crystal	space group	case	functional	remark	theoretical band gap of the perfect crystal [eV]
BeO	P63mc	I1 stacking fault on (0001), repeated every 50 Å	TASK on r²SCAN geometries	not checked against measurements	9.925
cadmium telluride (CdTe)	#216	(110) APB, after sliding sideways from the ideal structure, under 3% tensile strain along the plane's normal, counting the work against that constant stress, repeated every 31 Å	r²SCAN	not checked against measurements	1.018
zinc selenide (ZnSe)	#216	coherent twin boundary with (111) as the twin plane, a rotation twin, repeated every 36 Å	HSE06 on r²SCAN geometries	not checked against measurements	2.420
zinc telluride (ZnTe)	#216	coherent twin boundary with (111) as the twin plane, a rotation twin, under 3% tensile strain along the plane's normal, counting the work against that constant stress, repeated every 36 Å	HSE06 on r²SCAN geometries	not checked against measurements	2.009